DFT results

| crystal | symmetry | case | method | result |
|---|---|---|---|---|
| CuNiSc4S8 | F-43m | - | r²SCAN | bulk modulus 81 GPa |
| ScSiTe3 | P-1 | - | r²SCAN+rVV10 | formation energy -0.80 eV per atom |
| CsPaAs2 | R-3m | - | r²SCAN+rVV10 | shear modulus 23 GPa; Young's modulus 60 GPa |
| Ru2PtGa4 | I4/mmm | - | r²SCAN | volume 14.0 Å³ per atom |
| Mg9PdSi10P20 | I-4 | neutral Mg vacancy, Mg-rich | r²SCAN | formation energy 4.07 eV |
| MgAl2TiO6 | R3 | - | r²SCAN+U | volume 9.3 Å³ per atom |
| Ni18SiSb17 | P-62m | - | r²SCAN | volume 16.9 Å³ per atom |
| Ti5TaC3 | C2/m | - | r²SCAN | shear modulus 124 GPa; Young's modulus 309 GPa |